{"compound": "Ti-alloyed polar Pca2₁ ZrO2 with Ti on 6.25% of cation sites", "system": "biaxially strained (-2%) (001) film, one Zr30Ti2O64 special quasi-random supercell, monodomain state, direction 1 the long axis and direction 3 the polar axis, with P measured from fluorite", "method": "DFT-r2SCAN", "remark": "not checked against measurements", "effective piezoelectric coefficient d33,f of a clamped film along the film normal [pm/V]": -2.33}
{"compound": "a-SiO2 terminated by OH at an areal density of 4.1 nm⁻²", "system": "band of the torsion of CH3 bonded to N (mixed with the skeletal bend at Si bonded to two C, N and O; skeletal bend at Si bonded to four O; 2 modes per cell) at the reacting site after the step O-H* + SiMe3(NMe2) → O-SiMe2(NMe2)* + CH4, 1.5 nm² surface cell", "method": "r2SCAN+rVV10", "remark": "one small patch, and a learned potential made the glass; noisy force constants; the product may have lower forms; less sure, as it couples to atoms that were held", "proportion of the band due to the named motion [%]": 40}
{"compound": "amorphous In-Ga-Zn oxide (In:Ga:Zn = 1:3:6)", "system": "O atom (bonded to 2 In and 2 Zn; 3.94 Å from the defect) at an O vacancy (charge 0; the missing O was bonded to 1 In and 2 Zn; nearest metals Zn at 1.6 Å, Zn at 1.7 Å, In at 1.9 Å, Zn at 3.0 Å and Zn at 3.0 Å)", "method": "DFT-r2SCAN", "remark": "such values missed their lab check; a learned potential made the glass", "¹⁷O NMR quadrupolar coupling parameter C_Q [MHz]": 2.23, "quadrupolar asymmetry parameter η_Q": 0.88}
{"compound": "ZrCl4 on Ge(100)-(2×1) bearing an OH–H pair on every dimer in the same-side (non-alternating) arrangement along the row", "system": "coverage 0.78 per nm², reacted: split into ZrOHCl3 (with OH from the surface, on O) and Cl (on Ge), 1 Zr-Cl bond opened", "method": "HSE06-D3//r2SCAN+rVV10", "remark": "not checked against measurements; other products may be lower", "adsorption energy with surface reaction, referenced to the gas-phase molecule (exothermic negative) [eV]": -1.91}
{"compound": "ZnO", "space_group": "No. 186", "system": "wurtzite, (10-11)[-12-10] shear, all other stress components relaxed", "method": "RPBE", "true stress in shear at 1.4% strain [GPa]": 0.56, "true stress in shear at 3.5% strain [GPa]": 1.40, "true stress in shear at 7% strain [GPa]": 2.76, "true stress in shear at 10.5% strain [GPa]": 4.06, "true stress in shear at 14% strain [GPa]": 5.30, "true stress in shear at 17.5% strain [GPa]": 6.40}
{"compound": "gas-phase dissociative electron attachment e⁻ + TiCl4(PMe3) → TiCl3(PMe3) + Cl⁻", "method": "PBE0-D3(BJ)//ωB97X-D3(BJ)", "remark": "not checked against measurements", "thermochemical reaction threshold ΔE(0 K) [eV]": -0.30}
{"compound": "monoclinic HfO2", "space_group": "P21/c", "system": "N on O's site next to Si on Hf's site, charge 0, spin 1/2, on the O site with 4 Hf at a mean 2.20 Å, about C1 symmetry", "method": "DD-PBE0 on HSE06 geometries", "remark": "this charge is never the stable one", "net unpaired spin on all hafnium atoms combined [electrons]": 0.01, "net unpaired spin on all nitrogen atoms combined [electrons]": 0.77, "net unpaired spin on all oxygen atoms combined [electrons]": 0.22, "net unpaired spin on all silicon atoms combined [electrons]": 0.00}
{"compound": "initially clean α-Al2O3(0001) surface with 5.1 O atoms per nm² each replaced by 2 Cl", "system": "1.37 nm² supercell", "method": "r2SCAN+rVV10", "remark": "a rebuilt layer, which a real surface needn't reach; from a provisional projection", "average Cl–Al ICOHP of added Cl bonded to 1 Al [eV]": -7.45, "avg. Cl-Al bond order from ICOBI, added Cl on 1 Al": 0.91}